Simulation summary

| Formula | Symmetry | System | Method | E_vac − EF [eV] |
|---|---|---|---|---|
| ScPtNiSn(1 1 0) | F-43m | 6.8 Å thick film | PBEsol | 4.04 |
| Y5PdTe4 | - | (110) film, about 13 Å thick (on the ordered crystal's own axes), with S for the outermost Te | r²SCAN | 2.90 |